Calculated properties

C24H22N2O4 (space group P-1) by r2SCAN+D3(BJ) -> lowest optical phonon at the zone centre (negative if imaginary) 24.34 cm⁻¹
Xe (xenon) (space group P63/mmc) by r2SCAN+D3(BJ) -> lowest optical phonon at the zone centre (negative if imaginary) 19.67 cm⁻¹
Co4Cu5 (space group I4/mmm) by SevenNet-0 (machine-learned potential) -> lowest optical phonon at the zone centre (negative if imaginary) 124.3 cm⁻¹
C4H12Cl2CoN20 (space group P4nc), 4 GPa by PET-OMat-S (machine-learned potential) -> lowest optical phonon at the zone centre (negative if imaginary) 77.22 cm⁻¹
C10F8 (space group P21/c), at 1 GPa by HSE06+D3(BJ) -> lowest optical phonon at the zone centre (negative if imaginary) 29.60 cm⁻¹
CeCu2BiO2Se2 (space group P4mm) by MACE-MPA-0 (machine-learned potential) -> lowest optical phonon at the zone centre (negative if imaginary) 45.64 cm⁻¹
HfCr3N2 (space group P4mm) by PET-OMat-S (machine-learned potential) -> lowest optical phonon at the zone centre (negative if imaginary) 112.0 cm⁻¹
NaCaPbNbO6 (space group F-43m) by MACE-MPA-0 (machine-learned potential) -> lowest optical phonon at the zone centre (negative if imaginary) -214.7 cm⁻¹
La2W (space group I4/mmm) by PET-MAD-S 1.6 (machine-learned potential) -> lowest optical phonon at the zone centre (negative if imaginary) 46.02 cm⁻¹
HfTiAsB (space group P63mc) by DFT-PBEsol -> lowest optical phonon at the zone centre (negative if imaginary) 83.99 cm⁻¹
WPd (space group P4/nmm) by DFT-PBEsol -> lowest optical phonon at the zone centre (negative if imaginary) -56.72 cm⁻¹
Hf3PAs (space group Cmcm) by DFT-PBEsol -> lowest optical phonon at the zone centre (negative if imaginary) 34.97 cm⁻¹
Ce2CoNiN (space group P4/mmm) by DFT-PBEsol -> lowest optical phonon at the zone centre (negative if imaginary) -63.23 cm⁻¹
AuSnBi (space group P-43m) by PET-OMat-S (machine-learned potential) -> lowest optical phonon at the zone centre (negative if imaginary) 38.65 cm⁻¹
Nd2S2Te (space group I4/mmm) by PET-OMat-S (machine-learned potential) -> lowest optical phonon at the zone centre (negative if imaginary) -42.91 cm⁻¹
MgHg2STe2 (space group P3m1) by DFT-PBEsol -> lowest optical phonon at the zone centre (negative if imaginary) 19.92 cm⁻¹
Li2HfF6 (lithium hexafluorohafnate) (space group P-31m) by DFT-r2SCAN -> lowest optical phonon at the zone centre (negative if imaginary) 157.3 cm⁻¹, mean electronic relative permittivity 2.228, long-wavelength refractive index (mean over directions) 1.493, birefringence (extraordinary less ordinary index) 0.007
KAg2PS4 (space group I-42m) by DFT-PBEsol -> lowest optical phonon at the zone centre (negative if imaginary) 25.56 cm⁻¹, mean electronic relative permittivity 6.274, long-wavelength refractive index (mean over directions) 2.505
Rh2Pt7 (space group P-31m) by SevenNet-0 (machine-learned potential) -> lowest optical phonon at the zone centre (negative if imaginary) 44.89 cm⁻¹
MgSn2Cl6 (space group C2/m) by rev-vdW-DF2 -> lowest optical phonon at the zone centre (negative if imaginary) 42.81 cm⁻¹
TaRhPtZn (space group I-4m2) by PET-OMat-S (machine-learned potential) -> lowest optical phonon at the zone centre (negative if imaginary) 121.2 cm⁻¹
Hf4InBi (space group Cmmm) by PET-MAD-S 1.6 (machine-learned potential) -> lowest optical phonon at the zone centre (negative if imaginary) 45.26 cm⁻¹
ZnInAsS (space group R3m) by DFT-PBEsol -> lowest optical phonon at the zone centre (negative if imaginary) 50.27 cm⁻¹
CoNiV2P4 (space group P-3m1) by SevenNet-l3i5 (machine-learned potential) -> lowest optical phonon at the zone centre (negative if imaginary) 108.3 cm⁻¹